formula	symmetry	method	result
Gd4Al4O11	Pm	DFT (r2SCAN)	mean on-site interatomic force constant (IFC) for Gd 206 N/m; mean on-site interatomic force constant (IFC) for Al 301 N/m; mean on-site interatomic force constant (IFC) for O 215 N/m
tolovkite (IrSbS)	P213	DFT (r2SCAN)	mean on-site interatomic force constant (IFC) for Ir 282 N/m; mean on-site interatomic force constant (IFC) for Sb 253 N/m; mean on-site interatomic force constant (IFC) for S 186 N/m
AmAsO4	I41/a	DFT (r2SCAN)	mean on-site interatomic force constant (IFC) for Am 195 N/m; mean on-site interatomic force constant (IFC) for As 727 N/m; mean on-site interatomic force constant (IFC) for O 244 N/m
Ca2AlCrO5	Ima2	r²SCAN+U	mean on-site interatomic force constant (IFC) for Ca 135 N/m; mean on-site interatomic force constant (IFC) for Al 446 N/m; mean on-site interatomic force constant (IFC) for Cr 382 N/m; mean on-site interatomic force constant (IFC) for O 223 N/m
phenacite-type Li2WO4	-	DFT (r2SCAN)	mean on-site interatomic force constant (IFC) for Li 71 N/m; mean on-site interatomic force constant (IFC) for W 1087 N/m; mean on-site interatomic force constant (IFC) for O 285 N/m
ScGe	Cmcm	DFT (r2SCAN)	mean on-site interatomic force constant (IFC) for Sc 122 N/m; mean on-site interatomic force constant (IFC) for Ge 126 N/m
KYCu2O4	P4/mmm	DFT (r2SCAN)	mean on-site interatomic force constant (IFC) for K 52 N/m; mean on-site interatomic force constant (IFC) for Y 180 N/m; mean on-site interatomic force constant (IFC) for Cu 229 N/m; mean on-site interatomic force constant (IFC) for O 153 N/m
InAl2P3	Cc	DFT (r2SCAN)	mean on-site interatomic force constant (IFC) for In 150 N/m; mean on-site interatomic force constant (IFC) for Al 175 N/m; mean on-site interatomic force constant (IFC) for P 187 N/m
ZnMnWO6	P42nm	r²SCAN+U	mean on-site interatomic force constant (IFC) for Zn 138 N/m; mean on-site interatomic force constant (IFC) for Mn 428 N/m; mean on-site interatomic force constant (IFC) for W 545 N/m; mean on-site interatomic force constant (IFC) for O 239 N/m
LaB2O4F	Pbca	DFT (r2SCAN)	mean on-site interatomic force constant (IFC) for La 191 N/m; mean on-site interatomic force constant (IFC) for B 656 N/m; mean on-site interatomic force constant (IFC) for O 404 N/m; mean on-site interatomic force constant (IFC) for F 75 N/m
Np(PO4)F	P21/c	DFT (r2SCAN)	mean on-site interatomic force constant (IFC) for Np 331 N/m; mean on-site interatomic force constant (IFC) for P 978 N/m; mean on-site interatomic force constant (IFC) for O 328 N/m; mean on-site interatomic force constant (IFC) for F 84 N/m
Sr3Fe3NbSi2O14	P321	r²SCAN+U	mean on-site interatomic force constant (IFC) for Sr 104 N/m; mean on-site interatomic force constant (IFC) for Fe 329 N/m; mean on-site interatomic force constant (IFC) for Nb 439 N/m; mean on-site interatomic force constant (IFC) for Si 715 N/m; mean on-site interatomic force constant (IFC) for O 249 N/m
RhSn2	I4/mcm	DFT (r2SCAN)	mean on-site interatomic force constant (IFC) for Rh 108 N/m; mean on-site interatomic force constant (IFC) for Sn 107 N/m
Ca4Bi2O9	P-3c1	DFT (r2SCAN)	mean on-site interatomic force constant (IFC) for Ca 140 N/m; mean on-site interatomic force constant (IFC) for Bi 444 N/m; mean on-site interatomic force constant (IFC) for O 159 N/m
CuScTe2	C2/m	r²SCAN+rVV10	mean on-site interatomic force constant (IFC) for Cu 61 N/m; mean on-site interatomic force constant (IFC) for Sc 89 N/m; mean on-site interatomic force constant (IFC) for Te 110 N/m
ZnIn2SnP4	I-42m	DFT (r2SCAN)	mean on-site interatomic force constant (IFC) for Zn 99 N/m; mean on-site interatomic force constant (IFC) for In 147 N/m; mean on-site interatomic force constant (IFC) for Sn 182 N/m; mean on-site interatomic force constant (IFC) for P 168 N/m
pyrochlore FeF3	-	r²SCAN+U	mean on-site interatomic force constant (IFC) for Fe 330 N/m; mean on-site interatomic force constant (IFC) for F 129 N/m
RhTeCl	C2/m	r²SCAN+rVV10	mean on-site interatomic force constant (IFC) for Rh 219 N/m; mean on-site interatomic force constant (IFC) for Te 179 N/m; mean on-site interatomic force constant (IFC) for Cl 73 N/m
ZrSiTe	P4/nmm	r²SCAN+rVV10	mean on-site interatomic force constant (IFC) for Zr 193 N/m; mean on-site interatomic force constant (IFC) for Si 127 N/m; mean on-site interatomic force constant (IFC) for Te 121 N/m
BaZrSi3O9	P-6c2	DFT (r2SCAN)	mean on-site interatomic force constant (IFC) for Ba 73 N/m; mean on-site interatomic force constant (IFC) for Zr 392 N/m; mean on-site interatomic force constant (IFC) for Si 748 N/m; mean on-site interatomic force constant (IFC) for O 326 N/m
GaCrGeO6	P42nm	r²SCAN+U	mean on-site interatomic force constant (IFC) for Ga 252 N/m; mean on-site interatomic force constant (IFC) for Cr 396 N/m; mean on-site interatomic force constant (IFC) for Ge 339 N/m; mean on-site interatomic force constant (IFC) for O 248 N/m
olivine-type CaMgGeO4	-	DFT (r2SCAN)	mean on-site interatomic force constant (IFC) for Ca 147 N/m; mean on-site interatomic force constant (IFC) for Mg 152 N/m; mean on-site interatomic force constant (IFC) for Ge 605 N/m; mean on-site interatomic force constant (IFC) for O 233 N/m
Ca3Mn(SO4)2(OH)6·3H2O	P63/mmc	r²SCAN+U	mean on-site interatomic force constant (IFC) for Ca 120 N/m; mean on-site interatomic force constant (IFC) for Mn 532 N/m; mean on-site interatomic force constant (IFC) for H 267 N/m; mean on-site interatomic force constant (IFC) for S 1264 N/m; mean on-site interatomic force constant (IFC) for O 409 N/m
rock-salt InN	-	DFT (r2SCAN)	mean on-site interatomic force constant (IFC) for In 187 N/m; mean on-site interatomic force constant (IFC) for N 144 N/m